zirconium (Zr) (P6₃/mmc), cleavage along the (101̄0) plane / r2SCAN (remark: this method missed its lab check; r2SCAN probably overstates the clean faces' magnetism; leaves out plastic flow and lattice trapping) / minimum Griffith mode-I fracture toughness over crack-front directions 0.64 MPa m^0.5 / ideally brittle (Griffith) mode I toughness, maximised over crack front orientation 0.67 MPa m^0.5